Calculated properties

compound, space group, system, method, migration barrier in all three directions [eV]
chalcopyrite AgAlSe2, I-42d, "Ag migration by the interstitial mechanism, charge: 1, path: the easiest that leads in all three directions", r2SCAN on a learned potential's paths, 0.07
Ni2B, "I4/mcm, tetragonal", "Ni diffusion via vacancies, path: the easiest that leads in all three directions", r2SCAN on a learned potential's paths, 1.45